Computed values

formula & symmetry & system & experimental value & method & remark & result \\
\hline
Cd2TeBr3 & P2_1/c & (10-2) facet & - & HSE06, as a correction to r2SCAN+rVV10 & - & ionisation energy by HSE06 7.22 eV; electron affinity by HSE06 4.18 eV \\
spinel Na2WO4 & - & (100) facet & - & HSE06, as a correction to r2SCAN+rVV10 & about 0.7 eV more on a face of like energy & ionisation energy by HSE06 7.71 eV; electron affinity by HSE06 at the most stable face 0.89 eV \\
CsSmCdTe3 & Cmcm & (010) surface & - & HSE06, as a correction to r2SCAN+rVV10 & 4f levels left out & ionisation energy by HSE06 3.13 eV; electron affinity by HSE06 at the most stable face 1.14 eV \\
ZnAlSbTe & R3m & (11-20) facet, against: water & - & HSE06, as a correction to r2SCAN+rVV10 & - & ionisation energy by HSE06 5.20 eV; electron affinity by HSE06 3.24 eV \\
MgCrTi(PO4)3 & R3c & (10-10) facet & - & HSE06, as a correction to r2SCAN+U+rVV10 & - & ionisation energy by HSE06 9.66 eV; electron affinity by HSE06 at the most stable face 5.85 eV \\
RbPrCdTe3 & Cmcm & (010) surface, atoms: as cut & - & HSE06, as a correction to r2SCAN+rVV10 & 4f levels left out & ionisation energy by HSE06 3.15 eV; electron affinity by HSE06 1.05 eV \\
FeSb3O7 & P2_1 & (100) facet & - & HSE06, as a correction to r2SCAN+rVV10 & - & ionisation energy by HSE06 6.02 eV; electron affinity by HSE06 3.47 eV \\
chalcopyrite LiGaTe2 & - & (110) facet & - & HSE06, as a correction to r2SCAN+rVV10 & - & ionisation energy by HSE06 5.85 eV; electron affinity by HSE06 at the most stable face 3.43 eV \\
Cu2CdSiSe2S2 & C2 & (100) surface & - & HSE06, as a correction to r2SCAN+rVV10 & - & ionisation energy by HSE06 5.44 eV; electron affinity by HSE06 3.53 eV \\
NaCoPO4 & Pnma & (210) surface & - & HSE06, as a correction to r2SCAN+rVV10 & - & ionisation energy by HSE06 6.44 eV; electron affinity by HSE06 1.51 eV \\
alpha-Sr3(PO4)2 & - & (0001) facet & - & HSE06, as a correction to r2SCAN & - & ionisation energy by HSE06 5.38 eV; electron affinity by HSE06 -2.06 eV \\
Be2Ge2AsP3 & C2 & (11-1) surface & - & HSE06, as a correction to r2SCAN+rVV10 & about 0.3 eV less on a face of like energy & ionisation energy by HSE06 5.62 eV; electron affinity by HSE06 4.16 eV \\
La2MgNiO6 & R-3 & (11-20) facet & - & HSE06, as a correction to r2SCAN+U+rVV10 & - & ionisation energy by HSE06 7.35 eV; electron affinity by HSE06 at the most stable face 4.65 eV \\
ilmenite-type ZnTiO3 & - & (0001) facet & - & HSE06, as a correction to r2SCAN+rVV10 & - & ionisation energy by HSE06 7.32 eV; electron affinity by HSE06 2.55 eV \\
cubic perovskite BaTiO3 & - & (211) facet & BaTiO3 (phase not stated): electron affinity 3.82 eV (conduction band minimum relative to vacuum) & HSE06, as a correction to r2SCAN+rVV10 & the crystal distorts in a learned potential & ionisation energy by HSE06 6.84 eV; electron affinity by HSE06 3.59 eV \\
AgCdGaTe3 & I-42d & (110) facet & - & HSE06, as a correction to r2SCAN+rVV10 & - & ionisation energy by HSE06 5.49 eV; electron affinity by HSE06 at the most stable face 4.28 eV \\
MgCd2Te3 & Cc & (010) facet & - & HSE06, as a correction to r2SCAN+rVV10 & - & ionisation energy by HSE06 5.99 eV; electron affinity by HSE06 at the most stable face 3.86 eV \\
Li2TcF6 & P-31m & (10-10) facet & - & HSE06, as a correction to r2SCAN+rVV10 & - & ionisation energy by HSE06 7.87 eV; electron affinity by HSE06 at the most stable face 3.38 eV \\
BaCdS2 & Pnma & (001) facet & - & HSE06, as a correction to r2SCAN+rVV10 & about 1.6 eV less on a face of like energy & ionisation energy by HSE06 6.46 eV; electron affinity by HSE06 3.82 eV \\
ZrWO4 & P-1 & (1-11) facet, against: TiO2 & - & HSE06, as a correction to r2SCAN+rVV10 & - & ionisation energy by HSE06 5.22 eV; electron affinity by HSE06 3.69 eV \\
CoNb2O6 & P4_2/mnm & (110) facet & - & HSE06, as a correction to r2SCAN+rVV10 & about 0.5 eV less on a face of like energy; the crystal distorts in a learned potential & ionisation energy by HSE06 7.85 eV; electron affinity by HSE06 at the most stable face 4.79 eV \\
Tl2BiSbTe4 & P2/m & (001) surface & - & HSE06, as a correction to r2SCAN+rVV10 & - & ionisation energy by HSE06 3.80 eV; electron affinity by HSE06 3.34 eV \\
InGa2AlO6 & Cm & (010) facet & - & HSE06, as a correction to r2SCAN+rVV10 & - & ionisation energy by HSE06 8.52 eV; electron affinity by HSE06 at the most stable face 4.43 eV \\
NiTeO4 & P2_1/c & (11-1) facet & - & HSE06, as a correction to r2SCAN+U+rVV10 & - & ionisation energy by HSE06 8.81 eV; electron affinity by HSE06 at the most stable face 6.12 eV \\